[DFT-r2SCAN] Hf2Ta2C3 (space group C2/m): D_calc = 13.48 g/cc, atomization energy per atom = 8.24 eV/atom, DOS at the Fermi level = 0.284 per eV per atom
[DFT-r2SCAN] Y2Zn2Te (01-18) (space group R-3m): γ_surf = 0.93 J/m²
[RPBE] BaIr2O6 (02-21) (space group R3): E_ads(Cl) from RPBE = -1.54 eV
[DFT-r2SCAN] TiCrAs (space group P-62m), no spin: volume per atom = 13.9 Å^3/atom